DFT results

Formula	Space group	Case	Theory	Result
MnFeAl2	Cmcm	(110) face, thickness t = 8.1 Å	HSE06 hybrid DFT	calculated band gap E_g 0.00 eV
Ba2ThCu2Se5	C2/m	(010) face, thickness t = 4.2 Å	HSE06 hybrid DFT	conduction band minimum below the vacuum level 2.45 eV
ZrSn2S6	P-31m	substitutional I on the S site, 1 of 18 replaced	HSE06+D3(BJ)	calculated largest gap near E_F 1.446 eV; calculated HOMO-LUMO energy gap ΔE_HL 0.000 eV
AlVO4	F-43m	substitutional Ge on the Al site, 1 of 8 replaced	PBEsol+U	net spin magnetisation per cell 1 μB; maximum atom-resolved spin moment 0.253 μB